cubic Al12W [Im-3, #204], Pb at the W position (PbW), 1 in 4 by HSE06 -> density of states N(E) averaged over approximately E_F ± 0.4 eV 0.253 states/eV per atom
trigonal Pt2LaSrAs2 [P-3m1, #164] by PBEsol -> lowest zone-center optical phonon frequency (negative if imaginary) 39.37 cm-1
tetragonal PuOBr [P4/nmm, #129], (1 0 0) surface, 10.1 Å film by HSEsol -> valence band maximum below the vacuum level 4.45 eV
monoclinic Zn8CuHf3 [Cm, #8], neutral interstitial N atom (N_{i}), 36-atom cell, from the pure elements by r2SCAN -> E_form -0.94 eV
RbSO2H [C2/m], Se substituting for O (site 2 of 3), 1 in 16 by r2SCAN -> substitution energy E_sub 3.73 eV
orthorhombic ordered In0.4Ga0.6As0.2Sb0.8 [Imm2, #44], (1 0 0) surface, 8.7 Å film by HSE03 -> E_vac − E_CBM 3.78 eV
trigonal In3AgPdIrY3 [P3, #143], Sn at the In position (SnIn), 1 in 9 by r²SCAN-L -> density of states N(E) averaged over approximately E_F ± 0.4 eV 0.512 states/eV per atom
Co2Pd2Ni5 [C2/m], (100) surface, 5.1 Å film by PBEsol -> vacuum work function 4.52 eV